DFT results

HSE06 hybrid DFT predicts that cobalt on the nickel site (CoNi) (12-fold site) in Ni5InP (P4/mmm, No. 123) (1/20 substitution) has a substitution energy of 1.47 eV.

PET-OMat-S (machine-learned potential) gives MgRuIrSn (F-43m, No. 216) a volume of 15.9 Å³ per atom.

HSEsol predicts that aluminum on the rhodium site (AlRh) in NbRh3 (Pm-3m, No. 221) (with 16.7% aluminum) has a density of states within about 0.4 eV of the Fermi level of 0.403 states/eV per atom.

r2SCAN meta-GGA predicts that a neutral lead vacancy defect (VPb) (next to 2 Se and 4 Te) in ordered PbSe0.8Te0.2 (I4/mmm, No. 139) (30 atoms per supercell) has a mean outward shift of the defect site's first shell of neighbours of 0.050 Å and a largest shift of a host atom of 0.881 Å.

HSE06 hybrid DFT predicts that CoPd3PtNi4 (Fmm2, No. 42) has a density of states within about 0.4 eV of the Fermi level of 0.340 states/eV per atom, a spin polarisation near the Fermi level of -32.38 % and a largest spin moment on one atom of 2.431 μB.

DD-RSH-CAM gives a neutral silicon vacancy defect (VSi) (site 1 of 9) in ordered Ge0.4375Si0.5625 (Cm, No. 8) (48 atoms per supercell) (remark: doubtful) a net spin moment of the cell of 2 μB.

DFT (PBEsol) gives CaPbTeS (P4/mmm, No. 123) a theoretical band gap of 0.58 eV.

DFT (PBEsol) gives the (0001) facet of Au2Sn3 (P6_3/mmc, No. 194) (film thickness 13.1 Å) a surface energy of 0.64 J/m².

DFT (PBEsol) predicts that FeNb2S6 (C2/m, No. 12) has a density of states within about 0.4 eV of the Fermi level of 0.387 states/eV per atom, a spin polarisation near the Fermi level of -52.13 % and a largest spin moment on one atom of 2.421 μB.

DFT-LDA gives the (11-20) facet of Cs5CuSb2 (R-3m, No. 166) (film thickness 15.9 Å) (remark: doubtful: it includes the strain energy of another functional's geometry) a surface energy of 0.37 J/m².

SOGGA predicts that a (110) film of VIr8 (≈11-Å-thick layer, film plane {100} in the underlying cubic frame) has a theoretical band gap of 0.00 eV.

vdW-DF2 predicts that tungsten on the hafnium site (WHf) in Hf2InN (P6_3/mmc, No. 194) (1/16 substitution) (remark: doubtful: it includes the strain energy of another functional's geometry) has a substitution energy of 2.69 eV.